First-principles data

a freestanding HfO2 thin film with (111) surfaces and 5 cation layers derived from the cubic P-43m structure (at +3% biaxial strain, bare, held to its symmetry) was studied in PBEsol on r2SCAN+rVV10 geometries (remark: not checked against measurements), where its energy of the bulk counterpart under the same strain above the strain-free bulk P21/c phase equals 203.2 meV per cation.
Within PBEsol on r2SCAN+rVV10 geometries, a freestanding ZrO2 thin film with (111) surfaces and 5 cation layers derived from the cubic P-43m structure (at -3% biaxial strain, bare, held to its symmetry) (remark: not checked against measurements) is found to have an energy of the bulk counterpart under the same strain above the strain-free bulk P21/c phase of 137.9 meV per cation.
Within LDA on r2SCAN+rVV10 geometries, a free-standing (110) film of 6 cation layers cut from tetragonal (P42/nmc) Hf0.5Zr0.5O2 (indexed on a 3.6 × 3.6 × 5.2 Å cell, Hf and Zr in alternate planes, at +1.5% biaxial strain, bare, held to its symmetry) (remark: not checked against measurements) is found to have an energy of the bulk counterpart under the same strain above the strain-free bulk P21/c phase of 133.1 meV per cation.